r²SCAN with a full core hole gives an O atom (neighbours Ga at 1.80 Å (which has 4 O), Ga at 1.85 Å (4 O), In at 2.28 Å (5 O); 3.38 Å from the defect) at an O vacancy (charge +2; the missing O was bonded to 1 In and 2 Ga; nearest metals Ga at 2.4 Å, In at 2.5 Å, Ga at 3.4 Å, In at 3.4 Å and Ga at 3.4 Å) in amorphous mixed oxide of indium, gallium and zinc in the atomic proportions 2:3:1 (convolved with a 1 eV broadening function, energies calibrated on the observed peak of ZnO) (remark: not checked against measurements; a learned potential made the glass; includes a lasting rearrangement of the glass) an O K-edge σ_abs at peak 1 of 3 of 0.85 Mb, a σ_abs at O K-edge peak 2 of 3 of 1.05 Mb and a peak absorption cross section σ_peak at the oxygen K edge (3rd peak out of 3) of 0.37 Mb.
r²SCAN gives an extra O atom in amorphous Zr41Si11N48 (in one cell, at the highest saddle of the easiest endless path, with nearby atoms Zr 2.04, Zr 2.06, Si 2.36 Å away, without zero-point energy) (remark: not checked against measurements; for H in metallic glasses such barriers are mostly above the measured ones; a learned potential made the glass) an E_a per atom for permeation from triplet O2(g) of -2.62 eV.
rev-vdW-DF2 gives atomic N adsorbed on Ru(0001) precovered with 1.3 cod per nm² (1.59 nm² cell, cod: 1,5-cyclooctadiene) a q_Bader(ads) of -0.89 e, a Δφ on adsorption of 0.01 eV and a highest unscaled harmonic adsorbate frequency ω_max of 541 cm⁻¹.
HSE06 on r²SCAN geometries predicts that a Zn atom (bonded to 4 O; 3.43 Å from the defect) at interstitial H (charge -1; as a hydroxyl; nearest metals In at 2.5 Å, Zn at 2.6 Å, In at 2.7 Å, In at 2.7 Å and Zn at 2.8 Å) in amorphous mixed oxide of indium, gallium and zinc in the atomic proportions 1:2:1 (remark: such values missed their lab check; a learned potential made the glass; it may ionize in a larger cell; metals trap two of the electrons, and in HSE06 such forms are almost never as stable as charge +1; includes a lasting rearrangement of the glass) has a ⁶⁷Zn quadrupolar coupling constant C_Q of 36.5 MHz.
optB88-vdW//rev-vdW-DF2 predicts that the MoF5* + H* → MoF4* + HF* reaction on the tetragonal polymorph of MoSi2, (110) surface, Mo/Si-terminated (remark: this method puts whole depositions too far uphill) has a Δ_rE for separately adsorbed species of 0.37 eV.
transition-state theory on HSE06-D3(BJ)//r²SCAN+rVV10 with a CCSD(T) cluster correction gives the reaction O-BEt2* + NH3 → O-BEt(NH2)* + C2H6 (co-reactant's ligand exchange; following O-H* + BEt3 → O-BEt2* + C2H6; the grafted B is bonded to one O of the surface) on (101)-oriented alpha-cristobalite SiO2 with a silanol number of 4.9 OH/nm2 (all single silanols) (simulation box cross-sectional area: 1.63 nm2) (remark: r2SCAN+rVV10 missed its lab check on barriers) a log_10 r for barrier crossing from the gas phase (r in s⁻¹ per unoccupied site, p = 1 Torr, T = 100 °C) of -10.7, a log_10 r for barrier crossing from the gas phase (r in s⁻¹ per unoccupied site, p = 1 Torr, T = 200 °C) of -8.2, a log_10 r for barrier crossing from the gas phase (r in s⁻¹ per unoccupied site, p = 1 Torr, T = 300 °C) of -6.6, a log_10 r for barrier crossing from the gas phase (r in s⁻¹ per unoccupied site, p = 1 Torr, T = 400 °C) of -5.4, a log10 of the rate constant (s⁻¹) for reaction from the adsorbed state at 100 °C of -10.4 and a log10 of the rate constant (s⁻¹) for reaction from the adsorbed state at 200 °C of -5.7.
r²SCAN+rVV10 predicts that the etch step (*NH)2(*O)SiF + HF(g) → (*NH)(*O)SiF2 + *NH2 (HF breaking the Si-N back bond, with a neighbouring group of the surface as the proton's relay) on amorphous Si2N2O with 1.7 NH2, 3.4 OH and 3.4 NH per nm² (at a site where one Si atom starts bonded to F at 1.59, O at 1.64, N at 1.69, N at 1.71 Å, 1.18 nm² cell) (remark: one patch of a glass that a learned potential made; one site of one small amorphous model; the surface is metastable, as it has a lower form) has a difference in zero-point energy between the transition state and the adsorbed state (TS minus adsorbed) of 0.09 eV, a zero-point energy correction to the transition-state energy, relative to the separated reactants of 0.14 eV and a zero-point vibrational energy correction to the adsorption energy before reaction of 0.06 eV.
r²SCAN with half a core hole predicts that an O atom (neighbours Zn at 1.97 Å (which has 4 O), Zn at 2.01 Å (4 O), In at 2.15 Å (6 O), Zn at 2.20 Å (4 O); 3.18 Å from the defect) at an O vacancy (charge 0; the missing O was bonded to 2 In and 2 Zn; nearest metals In at 1.7 Å, Zn at 2.1 Å, Zn at 2.4 Å, In at 2.6 Å and Zn at 3.2 Å) in amorphous In-Zn oxide (In:Zn = 1:2) (1 eV broadening, energy scale calibrated to ZnO's measured peak) (remark: such values missed their lab check; a learned potential made the glass; it may ionize in a larger cell) has an O K-edge NEXAFS peak position (5th of 5) of 543.4 eV.
r²SCAN+rVV10 on r²SCAN geometries gives decohesion between adjacent (001) planes in Ir1 Si1 [Pnma, #62] (MnP-type structure, axes b < a < c, with a stepped cut in a cell of 5.54 × 6.50 Å) (remark: not checked against measurements; r2SCAN probably overstates the clean faces' magnetism) a relaxed cleavage energy (sum over both faces, most stable structure found in r2SCAN) of 4.94 J/m².
r²SCAN+rVV10 on rev-vdW-DF2 geometries predicts that an ordered monolayer of the alcohol C8H18O (R-OH → RO* + H*, R = octyl, H* on a surface anion) on uncoated rutile-phase GeO2(110) (1-molecule cell, 2.8 molecules/nm²) (remark: not checked against measurements; sensitive to the slab's thickness) has a monolayer formation energy per molecule from the uncoated substrate and the vapor (negative values favorable) of -2.31 eV.
rev-vdW-DF2 gives the reaction SiIN(C(CH3)(NCH3))(CH3)* → Me-amd* + SiI* on Sc/Si-terminated ScSi(010) (axes c < a < b) (Me-amd: N,N'-dimethylacetamidinate) (remark: this method missed its lab check; the path may rise further; the barrier may be far too high, as the path may not begin at the reactant's lowest pose; only an estimate, as no saddle converged; further bonds break past the saddle) a forward activation barrier from the adsorbed reactant of 1.15 eV.
HISS gives substitutional Cl on the O site in amorphous In-Ga-O (In:Ga = 1:5) (site average) (remark: a learned potential made the glass; not checked against measurements; the sites that gave a value needn't be typical) a Fermi level, counted upwards from the conduction band minimum, at which the ion takes two electrons and parts into a neutral O vacancy and a distant ion (charge +1) of 0.15 eV.
ωB97M-V//r²SCAN+rVV10 gives the ligand transfer F* + SiCl2(CH3)2 → Cl* + SiFCl(CH3)2, which hands Cl to a top Hf atom (originally bonded to 6 F) on amorphous form of HfOF2 (periodic surface cell, 1.39 nm² in area) (remark: r2SCAN+rVV10 missed its lab check on barriers; a more strongly bound state lies off this path; one site of one small amorphous model; the barrier may be largely the molecule's release from another site) an effective activation energy E_a,eff (largest uphill climb from any state to a later one, desorption included) of 0.99 eV.
r²SCAN with HSE06 band edges gives Pb_In in ordered In0.5Al0.5P [P-4m2, #115] (remark: this method missed its lab check) a highest stable charge state of 1 e and a lowest stable charge state of -1 e.
LC-ωPBE-D3(BJ)/SMD//B3LYP-D4 predicts that SiGe cluster model SiH(GeH3)2-H undergoing Si-H oxidation by H2O2 in water (microsolvated by 3 additional waters, etchant at 1 mol L⁻¹, alternative to the lowest-energy path found, oxidation in a single step) (remark: this method missed its lab check) has a largest free energy barrier at 25 °C measured from the reactants or any preceding minimum of 165.9 kJ mol⁻¹.
PBEsol on HSE06 geometries predicts that Ti_Hf-C_O in o-HfO2 [Pca21, #29] (charge +1, spin 1/2, on the O site with 3 Hf at a mean 2.10 Å, about C1 symmetry, nucleus: Ti with 6 O at 1.92 to 2.20 Å and 1 C at 1.94 Å, part of the defect, 1.94 Å from the atom with the most spin) (remark: not checked against measurements; this charge is never the stable one; the electron may be partly the host's own) has a C_Q(⁴⁷Ti) of -56.3 MHz.